DFT results

Sc₂Mn₁₂GaGe₁₁ (P6̄m2) by PBE -> net spin moment 0.89 μB/atom
ordered NaI₀.₅Br₀.₅ (P4/mmm) by HSE06 -> calculated lowest direct bandgap 4.923 eV